Simulation summary

Q: What does r2SCAN give for the (001) surface of WSb2O6 (space group P21/c)?
A: The adsorption energy of H2O is -0.66 eV.

Task: estimate the r2SCAN result for a Zr$_{3}$GeO$_{8}$(001) slab (space group I$\bar{4}$2m) (remark: with the H2O split).
Answer: adsorption energy of H2O -1.29 eV